DFT results

* TlInF₄ (P2₁/m, no. 11): r2SCAN+rVV10 B0 40 GPa
* TiFeSb (P4/nmm, no. 129): r²SCAN calculated density 7.03 g/cm³, energy relative to competing phases 51 meV/atom, cohesion energy 4.28 eV atom⁻¹, N(EF) 0.44 per eV per atom
* Ni3Cr4O9 (C2/c): r²SCAN largest local moment 2.38 μ_B, saturation magnetization 0.00 T, energy of the lowest non-ferromagnetic order relative to the ferromagnetic state -47 meV per magnetic atom
* Y3As5O12 (I-43m): HSE06 calculated E_gap 4.60 eV